DFT results

| compound | space group | functional | result |
|---|---|---|---|
| C13H17NO3S3 | P-1, No. 2 | r2SCAN+rVV10 shifted to the HSE06 gap | index of refraction at 589 nm for light polarized 32° from the c-axis 1.70; 589 nm refractive index along an indicatrix axis inclined at 22° to b 1.81; refractive index (589 nm, nearly ⊥ bc plane) 1.84 |
| C20H32Cl2CuN4O12 | P-1, No. 2 | r2SCAN+rVV10 | energy above the convex hull 261 meV atom⁻¹; cohesive energy (E_coh) 4.48 eV atom⁻¹; density 1.69 g/cm^3 |
| MgIr2Sn | P4/mmm, No. 123 | r2SCAN | Bader volume averaged over Mg sites 5.0 Å3; Bader volume averaged over Ir sites 22.3 Å3; Bader volume averaged over Sn sites 13.7 Å3 |
| FeNi9Zn2 | P4/mmm, No. 123 | r2SCAN | mean atomic volume 11 Å^3/atom |